First-principles data

Within r²SCAN0, LiCN in Pnma (strained +3.6% in shear between [001] and [010]) is found to have a computed band gap of 8.44 eV.
Be₂F₃I in Cm (uniaxially strained by +1.5% along [010], zero transverse strain) was studied in DD-RSH-CAM, where its computed band gap equals 8.45 eV.